| formula | space group | functional | V/N [Å3/atom] |
|---|---|---|---|
| SrCaCuF6 | P-31c | r²SCAN | 15.4 |